DFT results

amorphous Si3N4 with surface densities of 4.3 NH2 and 4.3 NH per nm², reaction Ru(tmm)(CO)3 → Ru(tmm)(CO)2* + CO (Ru(tmm)(CO)3 = tricarbonyl(trimethylenemethane)ruthenium) at a full inhibitor layer of butanoic acid (bound by nPrCOOH + NH2* → C4H7O2* + NH3; 4.3 per nm²), less one molecule per cell,, at a gas pressure of 10 Pa, in a 1.16 nm² simulation cell by transition-state theory on optB88-vdW//r²SCAN+rVV10 (remark: not checked against measurements; its edge-sharing tetrahedra may be unusually reactive; one patch of a glass that a learned potential made; the slab has a lower form; with estimated vibrations) → log10(k/s⁻¹) from the adsorbed state at 250 °C -6.7
bare ruthenium(0001), reaction HfCp(NMe2)3 → Hf(C5H5)(NMe2)2* + NMe2* (HfCp(NMe2)3 = (cyclopentadienyl)tris(dimethylamido)hafnium) at a full inhibitor layer of hexanethiol (bound by HexSH → C6H13S* + ½ H2; 5.7 per nm²), at a gas pressure of 10 Pa, in a 1.57 nm² simulation cell by transition-state theory on optB88-vdW//r²SCAN+rVV10 (remark: not checked against measurements; a structure isn't fully relaxed; a surface atom is drawn up, over an unknown barrier; from a constrained structure, not a true saddle; the inhibitors move aside, over an unknown barrier; with estimated vibrations) → log10(k/s⁻¹) from the adsorbed state at 250 °C -56.1
a-SiO2 with an OH site density of 4.1 sites/nm², reaction O-[C3H9Si]* + Hf(MeCp)2Me(OMe) → O-Hf(MeCp)2(OMe)* + [C3H9Si]Me (Hf(MeCp)2Me(OMe) = methoxo(methyl)bis(methylcyclopentadienyl)hafnium) at a full inhibitor layer of (dimethylamino)trimethylsilane (bound by SiMe3(NMe2) + H* → SiC3H9* + C2H7N; 2.8 per nm²), less one molecule per cell,, at a gas pressure of 10 Pa, in a 1.45 nm² simulation cell by transition-state theory on optB88-vdW//r²SCAN+rVV10 (remark: not checked against measurements; an unconfirmed saddle; one patch of a glass that a learned potential made; the slab has a lower form; with estimated vibrations) → log10(k/s⁻¹) from the adsorbed state at 250 °C -12.1
a-HfO2 with an OH site density of 6.7 sites/nm², reaction [C2H3O2]* + HfCp2Cl2 → Cl* + [C2H3O2]Hf(C5H5)2Cl* (HfCp2Cl2 = dichlorobis(cyclopentadienyl)hafnium) at a full inhibitor layer of acetic acid (bound by AcOH + OH* → C2H3O2* + H2O; 6.7 per nm²), less one molecule per cell,, at a gas pressure of 10 Pa, in a 1.19 nm² simulation cell by transition-state theory on optB88-vdW//r²SCAN+rVV10 (remark: not checked against measurements; an unconfirmed saddle; one patch of a glass that a learned potential made; with estimated vibrations) → log10(k/s⁻¹) from the adsorbed state at 250 °C 1.1
amorphous Al2O3 with 7.2 OH per nm², reaction O-H* + MoOCl4 → O-MoOCl3* + HCl at a full inhibitor layer of ethanol (bound by EtOH + OH* → C2H5O* + H2O; 5.4 per nm²), less one molecule per cell,, 1.11 nm² cell, gas at 10 Pa by transition-state theory on optB88-vdW//r²SCAN+rVV10 (remark: not checked against measurements; from a constrained structure, not a true saddle; one patch of a glass that a learned potential made; the slab has a lower form; with estimated vibrations) → log10(k/s⁻¹) from the adsorbed state at 400 °C -2.1